First-principles data

With RPBE, we obtain for Ge at the Σ19 (116)[1-10] symmetric tilt grain boundary in bcc Mo (one solute atom per 0.61 nm²) (remark: the same calculation in r2SCAN missed its lab check) a ΔE_seg for the most stable segregation site, bulk Mo substitutional reference (negative = attractive) of -1.26 eV.